Calculated properties

- K₃Hg₂CdF₉ (space group No. 164): r2SCAN electron band mass 0.44 m_e
- SrCoRuO5 (space group C2/c): r2SCAN+U electron band mass 1.30 m_e
- Al₂CS (space group No. 115): r2SCAN electron band mass 0.28 m_e
- K₄Cd₂SnGe (space group No. 38): r2SCAN electron band mass 0.54 m_e
- C6H12O2N2 (space group P-1): r2SCAN+rVV10 electron band mass 1.20 m_e
- rubidium niobate (space group No. 99): r2SCAN electron band mass 0.54 m_e
- TlFe3(CO3)4 (space group C2): r2SCAN+U electron band mass 7.60 m_e
- CsKHgO₂ (space group No. 107): r2SCAN electron band mass 1.20 m_e